At the DFT (PBEsol) level, Sc$_{2}$HfZr$_{2}$Co$_{2}$ [P1] shows a formation enthalpy of -0.24 eV per atom.